First-principles data

Within HSE06, La1 N6 W2 Y1 (Amm2, no. 38) (remark: doubtful: it includes the strain energy of another functional's geometry) is found to have a ΔH_mix relative to YWN₃ (Cmcm) and LaWN₃ (Cmcm) of 18.37 meV per atom.